Q: What does LDA give for a (010)-oriented monoclinic Mg$_{2}$GaGe surface in P2$_{1}$/m (6.0 Å thick film)?
A: The work function is 4.28 eV.

Q: What does MVS give for cubic Nb$_{3}$Al$_{2}$C in P4$_{1}$32?
A: The theoretical band gap is 0.00 eV.